formula	symmetry	theory	formation energy [eV/atom]
TiRuCoAl	F-43m	r2SCAN+rVV10	-0.75
LaIrGe2	Cmcm	PET-OMAD-S (machine-learned potential)	-0.83